First-principles data

When a vacuum-separated ZrO₂ (1̄11) slab containing 6 cation layers and constructed from the monoclinic structure (space group P21/c) (beryllium doping in the innermost layers, 1 Be in place of Zr plus 1 O vacancy per 44 Å², bare surfaces) is calculated with r²SCAN+rVV10 (remark: not checked against measurements), the mean Be ECoN is 3.0, the mean Be bond distance is 1.563 Å, the mean QTAIM charge of Be is 1.73 e, the distance from the O vacancy to the nearest Be atom is 2.71 Å and the change in bond vectors far from the dopant atoms (mean) is 0.02 Å.
We ran PBEsol on rescaled r²SCAN geometries on an isolated [110] nanowire with a diameter of 0.77 nm, made of Ru₂Al₃ (I4/mmm) (15 atoms per unit cell, composition Al₉Ru₆, T = 300 K, transport along the wire axis) (remark: not checked against measurements) and found that its ballistic conductance at -0.2 eV relative to the Fermi level is 5.03 G₀, its ballistic conductance at -0.1 eV relative to the Fermi level is 4.98 G₀, its ballistic conductance at +0.1 eV relative to the Fermi level is 5.98 G₀ and its ballistic conductance at +0.2 eV relative to the Fermi level is 5.86 G₀.
When the reactant complex of the gas-phase oxygen transfer Rh(EtCp) + N2O → RhO(EtCp) + N2 (triplet) is calculated with ωB97X-D3(BJ), the ΔS(298 K, 1 bar) relative to separated reactants is -140.4 J/(mol K), the length of the additional Rh-N bond between the two reactants is 2.05 Å, the Mayer bond order of the additional Rh–N bond between the two reactants is 0.26, the net charge of the first reactant fragment from Hirshfeld population analysis is -0.02 e and the summed atomic spin populations Σρ_spin of the reactant 1 fragment is 1.88.
We ran DFT-PBEsol on Mo (bcc) sigma-5 (210)[001] symmetric tilt boundary containing Hf (areal solute density 1/0.89 nm⁻²) (remark: only its sign in r2SCAN was checked against measurements) and found that its change in Griffith work of interfacial separation per solute atom (Rice-Wang, negative if embrittling), solute at the energetically preferred site on either fracture surface is -0.39 eV.
When the band of the twist of GeH2 bonded to two Ge (one mode per cell) at the reacting site after the step Ge2H6(g) → Ge2H5* + H* (at the two atoms of one dimer (bare Ge and bare Ge)) on H/Si(001)-(2×1) (fully covered apart from the reacting sites) (2.4 nm² supercell) is calculated with rev-vdW-DF2 (remark: the product may have lower forms), the ω_harm is 601 cm^-1.
When a manganese-for-gallium substitution in wurtzite gallium mononitride (P6₃mc) (charge +1, spin 3/2, about Cs symmetry, nucleus: Ga with 4 N at 1.93 to 2.00 Å, 3.21 Å from the atom with the most spin, mean of 2 alike) is calculated with hybrid DFT (HSE06), the nuclear quadrupole coupling constant (NQCC) of gallium-69 is 16.1 MHz, the EFG asymmetry (V_xx − V_yy)/V_zz is 0.26, the net spin within the atom's Voronoi cell is 0.010 electrons, the s-orbital spin population in the atom's PAW sphere is 0.004 electrons and the l = 1 component of the spin population in the atom's PAW sphere is 0.007 electrons.
We ran DFT (r2SCAN) on a carbon-for-oxygen substitution paired with a carbon-for-oxygen substitution in ferroelectric orthorhombic hafnium(IV) oxide (charge +4, at a 4-fold site of O, C1 symmetry, local vibrational mode: the 2nd highest of 4) (remark: its lab check passed, but had no case like this) and found that its harmonic vibrational wavenumber is 1089 cm^-1 and its ω_harm (both defect ¹²C → ¹³C) is 1057 cm^-1.
When the reaction SiH₃CH₃* → CH₃* + SiH₃* on Co/Si-terminated CoSi(100) precovered with 1.9 (Cp) per nm² (1.56 nm² surface supercell) is calculated with harmonic transition-state theory on r²SCAN+rVV10//rev-vdW-DF2 (remark: the same calculation in rev-vdW-DF2 missed its lab check on clean surfaces' barriers; the slab's lower magnetic state isn't used), the 300 °C reverse rate constant per site at unit coverages, log10(k/s⁻¹) is 1.5 and the log10 of the reactive sticking coefficient at 300 °C, neglecting site blocking by the layer is -1.5.